low quartz (silicon(IV) oxide), F_i-F_O pair, charge -1, spin 1/2, about C1 symmetry, nucleus: O with 2 Si at 1.60 to 1.65 Å, 1.65 Å from the atom with the most spin; HSE (remark: this charge is never the stable one); l = 1 component of the spin population in the atom's PAW sphere 0.069 electrons
monoclinic HfO2 [P21/c], interstitial N, charge 0, spin 1/2, about C1 symmetry, nucleus: O with 3 Hf at 2.04 to 2.16 Å, 2.5 Å from the atom with the most spin; HSE; l = 1 component of the spin population in the atom's PAW sphere 0.044 electrons
ordered Hf0.5Zr0.5O2 [Pc, monoclinic], Ti_Hf, polar orthorhombic phase, Hf and Zr in alternate (001) planes, charge +2, spin 1, about C1 symmetry, nucleus: O with 1 Ti at 1.94 Å, 2 Zr at 2.16 to 2.36 Å and 1 Hf at 2.31 Å, 2.66 Å from the atom with the most spin; HSE (remark: a lower, rearranged state exists); l = 1 component of the spin population in the atom's PAW sphere 0.027 electrons
beta-Si3N4 [P63/m], O on N's site next to a vacancy of N, charge -1, spin 1/2, on the N site with 3 Si at a mean 1.73 Å and the N site with 3 Si at a mean 1.74 Å, about Cs symmetry, nucleus: N with 3 Si at 1.72 to 1.78 Å, 3.28 Å from the atom with the most spin, mean of 2 alike; HSE; l = 1 component of the spin population in the atom's PAW sphere 0.011 electrons
InGaZnO4 [P2/m], Al on Ga's site next to interstitial F, Ga and Zn ordered in rows, charge +2, spin 3/2, about C1 symmetry, nucleus: O with 1 Ga at 1.84 Å and 1 Al at 1.96 Å, 3.74 Å from the atom with the most spin; HSE; l = 1 component of the spin population in the atom's PAW sphere 0.551 electrons
corundum (aluminum(III) oxide), H_i-Si_Al pair, charge +1, spin 1/2, about C1 symmetry, nucleus: O with 4 Al at 1.84 to 1.98 Å and 1 H at 2.03 Å, 2.03 Å from the atom with the most spin; HSE (remark: this charge is never the stable one); l = 1 component of the spin population in the atom's PAW sphere 0.040 electrons
wurtzite zinc monoxide [P63mc, hexagonal], Ru_Zn, charge +1, spin 5/2, about C3v symmetry, nucleus: O with 3 Zn at 2.02 Å and 1 Ru at 2.05 Å, 2.05 Å from the atom with the most spin, mean of 4 alike; HSE; l = 1 component of the spin population in the atom's PAW sphere 0.200 electrons
rutile titanium(IV) oxide [P42/mnm, tetragonal], V_O-Al_Ti pair, charge +2, spin 1/2, about C1 symmetry, nucleus: O with 2 Ti at 1.89 to 2.07 Å and 1 Al at 1.90 Å, 2.57 Å from the atom with the most spin; HSE; l = 1 component of the spin population in the atom's PAW sphere 0.034 electrons